formula  symmetry  system  method  remark  result
AuCuSn2  P-1  tin-site antimony (site 3 of 3), 1 of 12 replaced  HSE  -  substitutional energy 0.14 eV
GeSi9C2  Pmm2  P substituting for Si (site 2 of 9), 1 in 36  r²SCAN+SOC  -  density of electronic states g(E) within roughly 0.4 eV on either side of the Fermi level 0.114 states/eV per atom
NbW3Mo2C3  P3m1  niobium-site vanadium, 1 of 4 replaced  DFT-LDA  -  density of electronic states g(E) within roughly 0.4 eV on either side of the Fermi level 0.452 states/eV per atom
Ca4Ag16Bi3Sb  P-43m  -  r²SCAN+SOC  doubtful: it includes the strain energy of another functional's geometry  ΔEf -0.23 eV/atom
Mg2IrInO6  R3  -  r²SCAN  not the ground state  a-axis lattice constant 5.218 Å; unit cell dimension c 14.02 Å
Sc3TaNb2C6  C2/m  -  GGA-PBEsol  without LO-TO splitting  maximum zone-center phonon frequency (no LO-TO splitting) 703 cm-1
Te (tellurium)  Pm-3m  (001)-oriented surface, slab thickness = 9.7 Å  r²SCAN+SOC  doubtful: it includes the strain energy of another functional's geometry  specific surface energy 0.16 J/m²
(100)-oriented Cs3ReO4 surface  I-42m  slab thickness = 13.4 Å  r²SCAN  -  calculated minimum direct band gap 1.491 eV
Fe8Si7Ge  R3  -  MACE-MPA-0 (machine-learned potential)  -  polycrystalline transverse sound velocity 4.255 km/s; elastic-constant Debye temperature TD 630.7 K
MgAlSbTe  Cm  -  SCAN+rVV10  -  volume 31.2 A^3/atom
SrMg2Ag4  -  slab cut parallel to the (100) plane, thickness t ≈ 11 Å (ordered-cell indices)  HSE  -  E_vac − EF 3.81 eV
NpSbSe  P4/nmm  selenium-site iodine, 1 of 8 replaced  GGA-PBEsol  -  density of electronic states g(E) within roughly 0.4 eV on either side of the Fermi level 2.099 states/eV per atom; spin polarization near EF 89.25 %; net μ_spin per cell 31.16 Bohr magnetons; largest atomic spin magnetic moment 3.643 Bohr magnetons